Computed values

At the r²SCAN level, TaNiB2 (Pnma) shows a DFT-r2SCAN adsorption energy of atomic fluorine of -1.638 eV.
At the r²SCAN level, OsNiNb (No. 194) (remark: −2.13 eV on another face) shows a DFT-r2SCAN adsorption energy of atomic fluorine of -1.723 eV.
At the r²SCAN level, a (110) slab of Zr3S (No. 86) shows a DFT-r2SCAN adsorption energy of atomic fluorine of -2.955 eV.
At the r²SCAN level, a (130) slab of IrTi3O (No. 63) shows a DFT-r2SCAN adsorption energy of atomic fluorine of -2.688 eV.
At the r²SCAN level, HfRuSi (Ima2) shows a DFT-r2SCAN adsorption energy of atomic fluorine of -2.095 eV.
At the r²SCAN level, a (110) slab of Heusler InTiNi2 shows a DFT-r2SCAN adsorption energy of atomic fluorine of -1.869 eV.
According to r²SCAN, the (0001) surface of Zr2Fe3Ge (P63/mmc) has a DFT-r2SCAN adsorption energy of atomic fluorine of -2.49 eV.
According to r²SCAN, the (0001) surface of Hf3C2O (P-3m1) (slab: large) has a DFT-r2SCAN adsorption energy of atomic fluorine of -3.169 eV.
According to r²SCAN, a (0001) slab of Hf4N3 (No. 160) (slab: large) has a DFT-r2SCAN adsorption energy of atomic fluorine of -2.899 eV.
According to r²SCAN, a (110) slab of η-carbide-type Cu2Ti4O (slab: large) has a DFT-r2SCAN adsorption energy of atomic fluorine of -2.97 eV.
According to r²SCAN, a (112) slab of GaZn3Ti4 (No. 47) (slab: large) has a DFT-r2SCAN adsorption energy of atomic fluorine of -2.41 eV.
At the r²SCAN level, a (111) slab of Co20Mn3B6 (No. 225) shows a DFT-r2SCAN adsorption energy of atomic fluorine of -0.711 eV.